crystal & case & theory & remark & C_Q (e²qQ/h) of ¹⁷O [MHz] \\
\hline
melt-quenched amorphous InGaZnO4 (quench rate 3 K/ps) & O atom (bonded to 3 In and 1 Ga; to 2 In and 1 Ga without the defect; 2.57 Å from the defect) at interstitial H (charge -1; as a hydroxyl; nearest metals Ga at 2.4 Å, Zn at 2.5 Å, Zn at 2.6 Å, In at 2.7 Å and In at 2.8 Å) & LAK on r²SCAN geometries & such values missed their lab check; a learned potential made the glass; metals trap two of the electrons, and in HSE06 such forms are almost never as stable as charge +1; includes a lasting rearrangement of the glass & 3.59 \\